First-principles data

Task: estimate the r²SCAN result for KIrTlH7 (potassium iridium thallium hydride) (Cm).
Answer: theoretical Eg 3.03 eV

Task: estimate the GW (G0W0 from r²SCAN) result for CsAsF6 (cesium hexafluoroarsenate) (R-3m).
Answer: theoretical Eg 11.24 eV

Q: What does r²SCANh give for Ra2LaTaO6 (I4/m)?
A: The theoretical Eg is 4.84 eV.

Q: What does HSE give for AlSeI (Pmn21)?
A: The theoretical Eg is 2.57 eV.

Task: estimate the HSE result for ClF (chlorine monofluoride) (P21/c).
Answer: theoretical Eg 3.81 eV

Q: What does r²SCAN+rVV10 give for Ca2La2C (calcium lanthanum carbide) (R-3m)?
A: The theoretical Eg is 0.00 eV.

Q: What does r²SCAN+U give for As2 Mn2 O5 (C2)?
A: The theoretical Eg is 3.63 eV.

Q: What does PBE0 give for KMg2(CO3)2(HCO3)·2H2O (P1)?
A: The theoretical Eg is 7.19 eV.

Task: estimate the r²SCAN result for thallium magnesium fluoride fluoroperovskite.
Answer: theoretical Eg 4.65 eV

Task: estimate the r²SCAN+U result for Cs2CdMnCl6 (cesium cadmium manganese chloride) (P4/mmm).
Answer: theoretical Eg 2.73 eV

Task: estimate the r²SCAN+rVV10 result for Cl1 Mn2 P1 (P4mm).
Answer: theoretical Eg 0.94 eV

Task: estimate the r²SCAN+rVV10 result for Cs2CuCl4 (cesium tetrachlorocuprate) (Pnma).
Answer: theoretical Eg 0.90 eV

Q: What does r²SCAN give for AgCrTe2 (silver chromium telluride) (R3m)?
A: The theoretical Eg is 0.25 eV.

Task: estimate the HSE result for B2 F7 Rb1 (C2).
Answer: theoretical Eg 10.15 eV

Q: What does HSE give for InTeI (P21/c)?
A: The theoretical Eg is 2.31 eV.

Task: estimate the HSE result for SrLu2Se4 (strontium lutetium selenide) (Pnma).
Answer: theoretical Eg 2.17 eV